First-principles data

amorphous In-Ga oxide (In:Ga = 1:5), Ga atom (bonded to 5 O; 3.80 Å from the defect) at interstitial H (charge -1; as a hydroxyl; nearest metals Ga at 2.6 Å, In at 2.7 Å, Ga at 2.8 Å, Ga at 2.9 Å and Ga at 3.2 Å); LAK on r2SCAN geometries (remark: such values missed their lab check; a learned potential made the glass; metals trap two of the electrons, and in HSE06 such forms are almost never as stable as charge +1; includes a lasting rearrangement of the glass); ⁷¹Ga quadrupolar coupling constant C_Q: -9.5 MHz
amorphous Ga-Zn oxide (Ga:Zn = 5:1), Ga atom (bonded to 4 O; to 5 O without the defect; 2.04 Å from the defect) at an O vacancy holding two H (charge +2; as one H on metal and a hydroxyl; the missing O was bonded to 3 Ga; nearest metals Ga at 1.9 Å, Ga at 2.0 Å, Ga at 2.1 Å, Zn at 3.0 Å and Ga at 3.1 Å); LAK on r2SCAN geometries (remark: such values missed their lab check; a learned potential made the glass); ⁷¹Ga quadrupolar coupling constant C_Q: -21.7 MHz
amorphous Ga2O3, Ga atom (bonded to 4 O; 3.34 Å from the defect) at an O vacancy (charge 0; the missing O was bonded to 3 Ga; nearest metals Ga at 1.4 Å, Ga at 1.8 Å, Ga at 2.2 Å, Ga at 2.8 Å and Ga at 3.0 Å); HSE06 on r2SCAN geometries (remark: such values missed their lab check; a learned potential made the glass; the sign means little, as η is near 1); ⁷¹Ga quadrupolar coupling constant C_Q: 18.1 MHz
amorphous Ga-Zn mixed oxide with a molar Ga-to-Zn ratio of 1:1, Ga atom (bonded to 4 O; 2.56 Å from the defect) at an O vacancy holding two H (charge +2; as one H on metal and a hydroxyl; the missing O was bonded to 2 Ga and 1 Zn; nearest metals Ga at 1.9 Å, Ga at 1.9 Å, Ga at 3.5 Å, Zn at 3.8 Å and Ga at 3.8 Å); r2SCAN (remark: such values missed their lab check; a learned potential made the glass; includes a lasting rearrangement of the glass); ⁷¹Ga quadrupolar coupling constant C_Q: -27.5 MHz; quadrupolar asymmetry parameter η_Q: 0.69